Simulation summary

According to PBEsol, a 2D sheet of LiGaTe<sub>2</sub> (lithium gallium telluride) (fixed InGaTe<sub>2</sub> cell) (remark: doubtful) has a work function of 6.17 eV.
At the r2SCAN level, ordered W<sub>0.5</sub>Mo<sub>0.5</sub>N (space group Imm2, no. 44) shows a volume of 10.2 Å³/atom.